amorphous InGaZnO4 of low density (5.53 g/cm³), O atom (neighbours Zn at 1.93 Å (which has 4 O), Zn at 1.97 Å (4 O), Zn at 2.00 Å (4 O), Zn at 2.01 Å (5 O); 3.9 Å from the defect) at an O vacancy holding one H (charge -1; as H on metal; the missing O was bonded to 1 In, 2 Ga and 1 Zn; nearest metals Ga at 1.8 Å, In at 2.5 Å, Ga at 2.5 Å, Zn at 2.7 Å and Zn at 2.9 Å) by LAK on r²SCAN geometries (remark: such values missed their lab check; a learned potential made the glass; it may ionize in a larger cell; metals trap two of the electrons, and in HSE06 such forms are almost never as stable as charge +1; includes a lasting rearrangement of the glass; the sign means little, as η is near 1) -> ¹⁷O quadrupolar coupling constant C_Q -1.63 MHz, asymmetry η_Q of the quadrupole coupling tensor 0.91
amorphous oxide of Ga and Zn in the atomic ratio 2:1, O atom (bonded to 2 Ga and 2 Zn; to 2 Ga and 1 Zn without the defect; 3.68 Å from the defect) at interstitial H (charge +1; as a hydroxyl; nearest metals Ga at 2.4 Å, Ga at 2.5 Å, Zn at 2.8 Å, Zn at 2.9 Å and Zn at 3.3 Å) by LAK on r²SCAN geometries (remark: such values missed their lab check; a learned potential made the glass; includes a lasting rearrangement of the glass) -> ¹⁷O quadrupolar coupling constant C_Q 3.28 MHz
amorphous In-Ga-Zn-O (In:Ga:Zn = 1:1:4), O atom (bonded to 4 Zn; 3.14 Å from the defect) at an O vacancy holding one H (charge -1; as H on metal; the missing O was bonded to 4 Zn; nearest metals Zn at 1.5 Å, Zn at 1.7 Å, In at 2.1 Å, Zn at 2.7 Å and Zn at 3.3 Å) by LAK on r²SCAN geometries (remark: such values missed their lab check; a learned potential made the glass; it may ionize in a larger cell; metals trap two of the electrons, and in HSE06 such forms are almost never as stable as charge +1) -> ¹⁷O quadrupolar coupling constant C_Q -2.12 MHz
In2O3 in the amorphous state, O atom (bonded to 3 In at 2.11 to 2.14 Å), pristine, quenched model 1 by HSE06 on r²SCAN geometries (remark: such values missed their lab check; a learned potential made the glass) -> ¹⁷O quadrupolar coupling constant C_Q 5.04 MHz
amorphous In-Ga-Zn-O (In:Ga:Zn = 1:1:2), O atom (bonded to 1 In and 3 Zn at 1.94 to 2.22 Å), pristine, quenched model 2 by LAK on r²SCAN geometries (remark: such values missed their lab check; a learned potential made the glass) -> ¹⁷O quadrupolar coupling constant C_Q 2.02 MHz